First-principles data

Formula; Space group; Case; Functional; Remark; E_vac − E_F [eV]
TaRh6Pt5; Cmmm; (010) surface, 11.6 Å film; mBEEF; -; 5.3
Mg2LaPt; Cmcm; (010) surface, 5.2 Å film; rev-vdW-DF2; -; 2.8
tetragonal GaPtNb6(1 0 0) surface; I4/mmm; 7.1 Å thick layer; hybrid DFT (HSE06); -; 4.6
tetragonal Mg4Sr(1 0 1) surface; I4/m; 12.8 Å thick layer; DFT (PBEsol); -; 3.5
tetragonal PdTeI(0 0 1) surface; P4_2/mmc; 8.4 Å thick layer; DFT (PBEsol); -; 4.6
tetragonal SnZrHf(0 0 1) surface; P4/nmm; 7.9 Å thick layer; hybrid DFT (HSE06); -; 3.7
monoclinic Sn2VS4Se2; C2/m; 2D sheet, N = 2 layers; DFT (LDA); -; 6.0
SrIrSi; P4/nmm; (100) surface, 12.2 Å film; DFT (PBEsol); -; 3.2
NbTa6; -; slab model of the (100) surface, film thickness ~10 Å, {210}-oriented with respect to the parent cubic axes, Hf in place of the outermost Ta; hybrid DFT (HSE06); -; 3.7
SrAu2Ge2; P4/nmm; (110) surface, 4.4 Å film; DFT (PBEsol); -; 3.3
tetragonal PdLiH(1 1 0) surface; P4/mmm; 15.6 Å thick layer; DFT (r2SCAN); -; 3.4
hexagonal Ga2Au2HfLa(11-20) surface; P-6m2; 4.4 Å thick layer; SG4; -; 4.0
BaCaPt2Ga2; P-3m1; (11-20) surface, 8.8 Å film; vdW-DF; -; 2.6
Mg6InGa5; C2/m; (010) surface, 19.3 Å film; DFT (r2SCAN); -; 3.8
tetragonal Co3Ta(1 0 0) surface; I4/mmm; 5.4 Å thick layer; HISS; doubtful: the cells may be in different spin or electronic states, so their differences needn't come from the stated change; 4.1
TiAu4; I4/m; (100) surface, 12.9 Å film; r2SCAN+SOC; -; 5.1
Ga2Mn2Se5; -; 2D sheet; DFT (PBEsol); not the ground state; 4.0
MoV2Ti; -; slab model of the (110) surface, thickness of about 9 Å, with substitution of the outermost Ti by Ta; rev-vdW-DF2; -; 5.0
Mn3Cu4Ge2; P-62m; (10-10) surface, 12.0 Å film; DFT (r2SCAN); -; 4.4
orthorhombic IrZrAs(1 0 0) surface; Imm2; 6.2 Å thick layer; vdW-DF-cx; -; 4.1
Y6AsN2S2; C2/m; (110) surface, 15.9 Å film; DFT (LDA); -; 3.0
monoclinic Ga2AsSb(1 0 0) surface; P2_1; 3.8 Å thick layer; DFT (PBEsol); doubtful; 4.1
tetragonal CuZr2Hf(1 1 0) surface; P4/mmm; 11.1 Å thick layer; r2SCAN+D3(BJ)-ATM+SOC; -; 3.8
Fe5Ni7; C2/m; (100) surface, 5.3 Å film; WC; -; 4.5
tetragonal ZnHf5(1 1 0) surface; P4/mmm; 8.9 Å thick layer; DFT (PBEsol); -; 4.1
tetragonal CuAg2(1 0 1) surface; P4/nmm; 8.2 Å thick layer; rMS-RPBEl; -; 4.1
AgSeO3; -; 2D sheet; DFT (r2SCAN); -; 6.0
orthorhombic Ni2Y3Si2(1 0 0) surface; Immm; 6.0 Å thick layer; r2SCAN+rVV10; -; 3.5
monoclinic MoTi5C6(0 1 0) surface; C2/m; 9.1 Å thick layer; WC; -; 3.2
tetragonal ZrPdAs2(1 0 0) surface; P4/nmm; 9.7 Å thick layer; hybrid DFT (HSE06); -; 4.5
hexagonal Sc2GeN(11-20) surface; P6_3/mmc; 8.0 Å thick layer; DFT (PBEsol); -; 2.9
VCrIrSi; F-43m; (110) surface, 4.1 Å film; v2-sregTM; doubtful; 4.7